* ordered InP₀.₃₇₅Sb₀.₆₂₅ (space group No. 99), Si incorporated on the P sublattice (Si_P) (site 1 of 3), 1 in 6: mBEEF near-Fermi-level density of states (DOS, window half-width ≈ 0.4 eV) 0.392 states/eV per atom
* MoCu(1 1 0) surface (space group No. 123), 5.4 Å film: r2SCAN work function Φ 4.22 eV